1. elementary step NH3* + Cl* ⟶ NH2* + HCl* on Cl-precovered Mo(321) at 7.2 Cl per nm², supercell area of 1.11 nm²: rev-vdW-DF2 (remark: not checked against measurements) energy change of the surface reaction, each species adsorbed on its own 1.34 eV
2. detachment of CH2CHCH2 from surface-bound Ni(CH2CHCH2), with both CH2CHCH2 and Ni staying adsorbed, on Ni(111): RPBE//rev-vdW-DF2 (remark: this method puts whole depositions too far uphill) energy change of the surface reaction, each species adsorbed on its own 0.72 eV
3. elementary step CH2* → CH* + H* on the Al/Cu-terminated θ-CuAl2(101) surface: optB88-vdW//rev-vdW-DF2 (remark: not checked against measurements) energy change of the surface reaction, each species adsorbed on its own 0.29 eV
4. Cl loss from SiCl2N(C(CH3)(NCH3))(CH3)* to give SiClN(C(CH3)(NCH3))(CH3)* + Cl* on the Co/Si-terminated (110) facet of CoSi2: rev-vdW-DF2 (remark: not checked against measurements) energy change of the surface reaction, each species adsorbed on its own 0.06 eV
5. SiBCN glass (H atomic fraction 8%, model stoichiometry Si28B24N54C8H10), reaction B-N + CH3OH → B-OCH3 + H-N of one molecule with one B-N bond, at one representative 1.51 Å bond, attacked B coordinated to 2 N and 1 C, leaving N coordinated to 1 B and 2 Si at 124° and 140° to that bond: rev-vdW-DF2 on r2SCAN+rVV10 geometries (remark: the same calculation in r2SCAN+rVV10 missed its lab check on reaction energies; the glass is a bond-switching model; this glass's gap and easiest reactions may be those of defects; the attacked bond doesn't fully break) ΔE_r with respect to the isolated gas molecule and the empty glass host (exothermic if < 0) 0.19 eV
6. dissociation of adsorbed N2H4 into 2 adsorbed NH2 on Rh(211) at a Cl precoverage of 5.6 nm⁻², supercell area of 1.07 nm²: r2SCAN+rVV10//rev-vdW-DF2 (remark: not checked against measurements; the slab's lower magnetic state isn't used) energy change of the surface reaction, each species adsorbed on its own -1.13 eV
7. CH3CH(CH3)CH3* → CH3CH(CH2)CH3* + H* on the Al-terminated Ni2Al3(10-11) surface: rev-vdW-DF2 (remark: not checked against measurements) energy change of the surface reaction, each species adsorbed on its own -0.37 eV
8. 2×1-reconstructed Si(001) with rebonded SB steps, otherwise H-terminated, reaction SiH2CH3* + H* → SiH2* + CH4(g) (elimination from an adsorbed fragment; the group's CH3 leaves with the other site's H) at two neighbouring rebonded atoms at a step's foot (Si-SiH2CH3 and Si-H), 4.73 nm² supercell: HSE06-D3(BJ)//r2SCAN+rVV10 (remark: not checked against measurements) E_rxn to the isolated products, best site sampled 0.99 eV
9. SiCl3OH(ads) → SiCl3(ads) + OH(ads) on Mo/Si-terminated t-MoSi2(110): RPBE//rev-vdW-DF2 (remark: not checked against measurements) energy change of the surface reaction, each species adsorbed on its own 0.16 eV
10. the reaction SiH2Cl2* → SiHCl2* + H* on Si-terminated C54-TiSi2(111) precovered with 5.9 I per nm², 1.36 nm² cell: RPBE//rev-vdW-DF2 (remark: not checked against measurements; the surface itself rearranges; the layer rearranges into a lower form than its reference; an adsorbed state may be short-lived; the layer has a lower arrangement that the search missed) energy change of the surface reaction, each species adsorbed on its own 1.20 eV
11. reaction [CH3][N]1[SiH2]2[N]([CH3])[C]12[CH3]* → cyclo[C(CH3)(NCH3)N(CH3)SiH2]* on Ni/Si-terminated NiSi(010) (axes b < a < c): optB88-vdW//rev-vdW-DF2 (remark: not checked against measurements; a bond is so stretched that an adsorbate may be little more than its pieces) energy change of the surface reaction, each species adsorbed on its own 0.57 eV
12. CH3C(CH2)N* → CH2C(CH2)N* + H* on Al/Cu-terminated η2-CuAl(001) (axes b < c < a): RPBE//rev-vdW-DF2 (remark: not checked against measurements) energy change of the surface reaction, each species adsorbed on its own 0.36 eV